First-principles data

Within r²SCAN+rVV10, a random solid solution of CdxRh1−xSe (x = 0.938) (P63mc) is found to have an E_f of -0.65 eV per atom. Within r2SCAN, κ-gallia (Pna21) is found to have an E_f of -2.07 eV per atom. As measured, Ga2O3 (β, C2/m) has a formation enthalpy of -260.3 kcal/mol, or -2.258 eV/atom (298 K). A random solid solution of Sc5Ge2.25Sn0.75 (P63/mcm) was studied in r2SCAN, where its E_f equals -0.86 eV per atom. A random alloy of Ru0.5Fe0.5Al6 (Cmcm) was studied in r2SCAN, where its E_f equals -0.24 eV per atom.